| formula | symmetry | system | method | result |
|---|---|---|---|---|
| La3ScZn4 | P4/mmm | Zr substituting for Sc, 1 in 4 | r²SCAN | density of electronic states g(E) within roughly 0.4 eV on either side of the Fermi level 0.921 states/eV per atom |
| Sc7WSi16 | Cc, No. 9 | distant pair | r²SCAN+SOC | density of electronic states g(E) within roughly 0.4 eV on either side of the Fermi level 0.298 states/eV per atom |
| 211 MAX phase Nb2AlC | - | Au_Nb, sublattice concentration 1/16 | r²SCAN | density of electronic states g(E) within roughly 0.4 eV on either side of the Fermi level 0.366 states/eV per atom |
| Sc3CoIn | P6_3/mmc, No. 194 | Fe_Co, sublattice concentration 1/6 | GGA-PBEsol | density of electronic states g(E) within roughly 0.4 eV on either side of the Fermi level 0.873 states/eV per atom |
| Ti4VN4 | I4/m, No. 87 | Mo_V, sublattice concentration 1/4 | AM05 | density of electronic states g(E) within roughly 0.4 eV on either side of the Fermi level 0.437 states/eV per atom |
| Fe7Co | Fm-3m | - | r²SCAN | density of electronic states g(E) within roughly 0.4 eV on either side of the Fermi level 0.925 states/eV per atom; spin polarization P close to the Fermi level -73.03 %; highest spin moment of any atom 2.855 Bohr magnetons |
| La2AgAl7 | P4mm, No. 99 | Pb_Al (site 4 of 5), sublattice concentration 1/28 | GGA-PBEsol | density of electronic states g(E) within roughly 0.4 eV on either side of the Fermi level 0.414 states/eV per atom |
| CaSc2In9 | P4/mmm | - | r²SCAN+D3(BJ)-ATM | density of electronic states g(E) within roughly 0.4 eV on either side of the Fermi level 0.434 states/eV per atom |
| La2Ag3InAl4 | P-4m2 | neutral Ag-on-La antisite, 30-atom cell | TM | density of electronic states g(E) within roughly 0.4 eV on either side of the Fermi level 0.438 states/eV per atom |
| ZrNbAlC | P-6m2 | - | mBEEF | density of electronic states g(E) within roughly 0.4 eV on either side of the Fermi level 0.353 states/eV per atom |
| Co3Sn2Se2 | R-3m | - | GGA-PBEsol | density of electronic states g(E) within roughly 0.4 eV on either side of the Fermi level 0.645 states/eV per atom; spin polarization P close to the Fermi level 7.90 %; highest spin moment of any atom 0.290 Bohr magnetons |
| RuCo3Si8 | Fmmm, No. 69 | neutral Si_Co (site 2 of 2), periodic cell with 24 atoms | DFT-LDA | density of electronic states g(E) within roughly 0.4 eV on either side of the Fermi level 0.322 states/eV per atom |
| CrNiP | P-62m, No. 189 | - | r²SCAN | density of electronic states g(E) within roughly 0.4 eV on either side of the Fermi level 0.429 states/eV per atom; spin polarization P close to the Fermi level 31.50 %; highest spin moment of any atom 3.018 Bohr magnetons |
| Hf2CSb | P63/mmc | neutral Hf vacancy, 32-atom cell | GGA-PBEsol | density of electronic states g(E) within roughly 0.4 eV on either side of the Fermi level 0.427 states/eV per atom |
| NbMo7 | R-3m, No. 166 | Ta_Nb, sublattice concentration 1/4 | r²SCAN | density of electronic states g(E) within roughly 0.4 eV on either side of the Fermi level 0.509 states/eV per atom |
| Sr2Ti2O5 | P4/mmm | neutral O vacancy (site 1 of 2), 36-atom cell | WC | density of electronic states g(E) within roughly 0.4 eV on either side of the Fermi level 0.370 states/eV per atom |
| Sc3IrRhCu | C2/m, No. 12 | - | GGA-PBEsol | density of electronic states g(E) within roughly 0.4 eV on either side of the Fermi level 0.560 states/eV per atom; mixing energy relative to Sc3Ir2Cu and Sc3Rh2Cu in the Cmmm structure -3.898 meV atom⁻¹ |
| La9In3C2 | P-3m1, No. 164 | neutral In_i, periodic cell with 28 atoms | vdW-DF-cx | density of electronic states g(E) within roughly 0.4 eV on either side of the Fermi level 0.840 states/eV per atom |
| Mg2Rh5AlB2 | P4/mbm | N substituting for B, 1 in 8 | GGA-PBEsol | density of electronic states g(E) within roughly 0.4 eV on either side of the Fermi level 0.270 states/eV per atom |
| Sr2Au3Zn4Sn | P-4m2, No. 115 | Ba_Sr, 25% Ba-doped | r²SCAN+D3(BJ)-ATM | density of electronic states g(E) within roughly 0.4 eV on either side of the Fermi level 0.438 states/eV per atom |
| CsKPb2Bi2 | Cm, No. 8 | Sn_Bi, sublattice concentration 1/12 | SOGGA | density of electronic states g(E) within roughly 0.4 eV on either side of the Fermi level 0.221 states/eV per atom |
| Hf2SnSb3 | P-4m2 | neutral Sb vacancy (5-fold site), 24-atom cell | LDA+SOC | density of electronic states g(E) within roughly 0.4 eV on either side of the Fermi level 0.407 states/eV per atom |
| Pd5Au2Cu | I4/mmm, No. 139 | - | GGA-PBEsol | density of electronic states g(E) within roughly 0.4 eV on either side of the Fermi level 1.101 states/eV per atom |
| Hf3S2SeTe3 | P31m, No. 157 | - | rVV10 | density of electronic states g(E) within roughly 0.4 eV on either side of the Fermi level 0.239 states/eV per atom |